Calculated properties

Compound & Case & Method & Result \\
\hline
the second intermediate in the aqueous cleavage of the Si-O bond of Si(OH)-O at a corner of the cube Si8O12, whose other corners bear H (a cluster model of SiO2) by acid hydrolysis with H3O⁺ & 3 further explicit waters, etchant at 1 mol/L, associative path; at this point: adduct & ωB97M-V/SMD//B3LYP-D4 & Si-O Wiberg bond order (bond to the leaving group) 0.37; intrinsic atomic orbital charge on the central Si 1.90 e; intrinsic atomic orbital charge on the leaving O -0.84 e \\
second transition state in the aqueous cleavage of the Si-O bond of Si(OSiH3)2(OH)-OH (a cluster model of SiO2) by OH⁻ & 3 further explicit waters, etchant at 1 mol/L, associative path; at this point: Si-O breaks and H transfer & ωB97M-V/SMD//B3LYP-D4 & Si-O Wiberg bond order (bond to the leaving group) 0.19; intrinsic atomic orbital charge on the central Si 1.89 e; intrinsic atomic orbital charge on the leaving O -0.90 e \\
intermediate 2 for H$_3$O⁺-promoted hydrolysis of the Si–O bond of Si(OH)F$_2$–OSiH$_3$, a cluster model of SiO$_2$, in water & 4 further explicit waters, etchant at 1 mol/L, associative path; at this point: adduct & ωB97M-V/SMD//B3LYP-D4 & Si-O Wiberg bond order (bond to the leaving group) 0.69; intrinsic atomic orbital charge on the central Si 1.97 e; intrinsic atomic orbital charge on the leaving O -1.02 e \\
second intermediate in the aqueous cleavage of the Si-O bond of Si(CH2OH)(OH)2-OSiH3 (a cluster model of a low-k film or a silane's monolayer) by H3PO4 & 3 further explicit waters, etchant at 1 mol/L, associative path; at this point: adduct & ωB97M-V/SMD//B3LYP-D4 & Si-O Wiberg bond order (bond to the leaving group) 0.34; intrinsic atomic orbital charge on the central Si 1.75 e; intrinsic atomic orbital charge on the leaving O -0.85 e \\
second transition state in Si-O bond breaking of SiF$_3$-OSi(OH)$_3$ (a SiO$_2$ cluster) by H$_3$O⁺-driven acid hydrolysis in water & no further explicit waters, etchant at 1 mol/L, associative path; at this point: Si-O breaks and H transfer & ωB97M-V/SMD//B3LYP-D4 & Si-O Wiberg bond order (bond to the leaving group) 0.26; intrinsic atomic orbital charge on the central Si 2.12 e; intrinsic atomic orbital charge on the leaving O -0.84 e \\
third transition state in the aqueous cleavage of the Si-O bond of Si(CH3)F2-OSiH3 (a cluster model of a low-k organosilicate) by HF & 3 further explicit waters, etchant at 1 mol/L, associative path; at this point: Si-O breaks & ωB97M-V/SMD//B3LYP-D4 & Si-O Wiberg bond order (bond to the leaving group) 0.21; intrinsic atomic orbital charge on the central Si 1.96 e; intrinsic atomic orbital charge on the leaving O -0.88 e \\
first transition state for NH$_3$-assisted hydrolysis of the Si–O bond in Si(OSiH$_3$)$_3$-OH (SiO$_2$ cluster model) in aqueous solution & 3 further explicit waters, etchant at 1 mol/L, associative path; at this point: Si-O forms & ωB97M-V/SMD//B3LYP-D4 & Si-O Wiberg bond order (bond to the leaving group) 0.79; intrinsic atomic orbital charge on the central Si 1.87 e; intrinsic atomic orbital charge on the leaving O -0.91 e; Si-O Wiberg bond order (forming bond) 0.24 \\
second intermediate in the aqueous cleavage of the Si-O bond of SiF3-OTi(OH)3 (a cluster model of a silicate of Ti) by OH⁻ & 3 further explicit waters, etchant at 1 mol/L, associative path; at this point: adduct & ωB97M-V/SMD//B3LYP-D4 & Si-O Wiberg bond order (bond to the leaving group) 0.55; intrinsic atomic orbital charge on the central Si 1.94 e; intrinsic atomic orbital charge on the leaving O -0.79 e \\
first transition state (TS1) along the pathway by which H$_3$PO$_4$ breaks the Si–O bond of SiF$_3$-OSiH$_3$ (a cluster representing SiO$_2$) in water & 2 further explicit waters, etchant at 1 mol/L, associative path; at this point: Si-O forms & ωB97M-V/SMD//B3LYP-D4 & Si-O Wiberg bond order (bond to the leaving group) 0.77; intrinsic atomic orbital charge on the central Si 2.08 e; intrinsic atomic orbital charge on the leaving O -1.02 e; Si-O Wiberg bond order (forming bond) 0.21 \\
TS1 (aqueous Si–O cleavage by HF$_2$⁻, Si(GeH$_3$)$_3$-OH cluster model of SiGe) & 3 further explicit waters, etchant at 1 mol/L, associative path; at this point: Si-F forms and 2 H transfers & ωB97M-V/SMD//B3LYP-D4 & Si-O Wiberg bond order (bond to the leaving group) 0.66; intrinsic atomic orbital charge on the central Si 0.62 e; intrinsic atomic orbital charge on the leaving O -0.89 e; Si-F Wiberg bond order (forming bond) 0.08 \\
intermediate, acid hydrolysis of Si-O in Si(OSiH$_3$)(OH)$_2$-OSiH$_3$ by H$_3$O⁺ (aq), SiO$_2$ cluster model & 1 further explicit water, etchant at 1 mol/L, associative path; at this point: adduct & ωB97M-V/SMD//B3LYP-D4 & Si-O Wiberg bond order (bond to the leaving group) 0.45; intrinsic atomic orbital charge on the central Si 1.91 e; intrinsic atomic orbital charge on the leaving O -0.84 e \\
second transition state in the aqueous cleavage of the Si-O bond of SiF3-OHf(OH)3 (a cluster model of a silicate of Hf) by HF2⁻ & 3 further explicit waters, etchant at 1 mol/L, associative path; at this point: Si-F forms and H transfer & ωB97M-V/SMD//B3LYP-D4 & Si-O Wiberg bond order (bond to the leaving group) 0.73; intrinsic atomic orbital charge on the central Si 1.99 e; intrinsic atomic orbital charge on the leaving O -0.96 e; Si-F Wiberg bond order (forming bond) 0.12 \\